* Fe3Pt2Pd3 in P-4m2, +4.5% biaxial strain in the (001) plane: MACE-MPA-0 (machine-learned potential) energy relative to the unstrained cell 32.51 meV/atom, mean in-plane stress, positive in tension 6.978 GPa
* Cd2Hg2STe3 in P3m1, -1% biaxial strain in the (0001) plane: SevenNet-0 (machine-learned potential) energy relative to the unstrained cell 1.073 meV/atom, mean in-plane stress, positive in tension -0.496 GPa
* Hg3Zn3SSe5 in P3m1, +1.2% biaxial strain in the (0001) plane: Stillinger-Weber (force field) energy relative to the unstrained cell 2.544 meV/atom, mean in-plane stress, positive in tension 1.367 GPa
* delafossite cuprous aluminate in R-3m, -1% uniaxial strain along [0001]: PET-MAD-S 1.6 (machine-learned potential) energy relative to the unstrained cell 1.767 meV/atom, uniaxial stress, positive in tension -5.681 GPa
* SrCu2O2 in I41/amd, +0.5% biaxial strain in the (110) plane: PET-OMAD-S (machine-learned potential) energy relative to the unstrained cell 0.255 meV/atom, mean in-plane stress, positive in tension 0.574 GPa
* Ni3Cu2Zn3 in Immm, -3% biaxial strain in the (001) plane: PET-OMat-S (machine-learned potential) energy relative to the unstrained cell 22.54 meV/atom, mean in-plane stress, positive in tension -10.63 GPa
* Cd2Zn3S3Se2 in R3m, +1.6% uniaxial strain along [0001]: Stillinger-Weber (force field) energy relative to the unstrained cell 2.095 meV/atom, uniaxial stress, positive in tension 1.807 GPa
* SrPd4O8 in R-3m, +1.5% biaxial strain in the (0001) plane: DFT-PBEsol energy relative to the unstrained cell 4.256 meV/atom, mean in-plane stress, positive in tension 3.002 GPa